According to band alignment (HSE06, as a correction to r²SCAN+U+rVV10), a (11-20) slab of rhombohedral lanthanum magnesium nickel oxide La2MgNiO6 (R-3, No. 148) has a ΔEc relative to InP (HSE06, most stable surface) of -0.50 eV and a hole barrier height Φh from InP (HSE06, most stable facet) of 1.78 eV.